{"formula": "SrN2", "sg": "#205", "xc": "DFT (r2SCAN)", "enthalpy of formation [eV per atom]": -0.50}
{"formula": "Zn2V2O7", "sg": "P-1", "xc": "DFT (r2SCAN)", "enthalpy of formation [eV per atom]": -2.21}
{"formula": "Fe2TiO4", "sg": "C2/m", "experimental value": "Fe2TiO4 (ulvöspinel, Fd-3m): formation enthalpy = -1493.8 kJ/mol (298.15 K)", "xc": "hybrid DFT (HSE06)", "enthalpy of formation [eV per atom]": -2.28}
{"formula": "Ga2SnO3", "sg": "#10", "xc": "r²SCAN+rVV10", "enthalpy of formation [eV per atom]": -1.74}
{"formula": "CaMn8Fe15O32", "sg": "#2", "xc": "r²SCAN+U", "enthalpy of formation [eV per atom]": -1.83}
{"formula": "Li2AuF6", "sg": "#136", "xc": "DFT (r2SCAN)", "enthalpy of formation [eV per atom]": -2.03}
{"formula": "CaMn4C3", "sg": "P4/mmm", "xc": "DFT (r2SCAN)", "enthalpy of formation [eV per atom]": 0.04}
{"formula": "LaBiSnS5", "sg": "I4/mmm", "xc": "r²SCAN+rVV10", "enthalpy of formation [eV per atom]": -0.83}
{"formula": "MgPdC", "sg": "#143", "xc": "DFT (r2SCAN)", "enthalpy of formation [eV per atom]": -0.29}
{"formula": "AlTiS3", "sg": "R32", "xc": "r²SCAN+rVV10", "enthalpy of formation [eV per atom]": -1.36}
{"formula": "Cu2Ni3O5", "sg": "#12", "xc": "r²SCAN+U", "enthalpy of formation [eV per atom]": -1.02}
{"formula": "Hg2ZnSe2I2", "sg": "#5", "xc": "DFT (r2SCAN)", "enthalpy of formation [eV per atom]": -0.45}